DFT results

Task: estimate the r²SCAN result for AgScO₂ (silver scandium oxide) (space group P6₃/mmc).
Answer: static dielectric constant 12.2

Task: estimate the r²SCAN result for BiSiF7 (space group P21) (remark: signs depend on the cell's orientation).
Answer: piezoelectric strain coefficient (d34) -3.9 pC/N and piezoelectric strain coefficient (d36) -2.5 pC/N

Q: What does r²SCAN give for Mn₂AlCr₃Se₈ (manganese aluminum chromium selenide) (space group R-3m) (temp. 300 K)?
A: The frequency below which heat is carried in 100 nm grains (50%) is 62 cm-1 and the frequency below which heat is carried in 100 nm grains (90%) is 137 cm-1.

Q: What does r²SCAN give for ZnTiO₃ (zinc titanium oxide) (space group Cmc2₁)?
A: The refractive indices for light polarised (along a) is 2.441, the refractive indices for light polarised (along b) is 2.284 and the refractive indices for light polarised (along c) is 2.300.